Calculated properties

ordered Ba2HgAs0.5P1.5 (Cm) was studied in DFT-PBEsol, where its formation energy from the elements equals -0.9 eV atom⁻¹.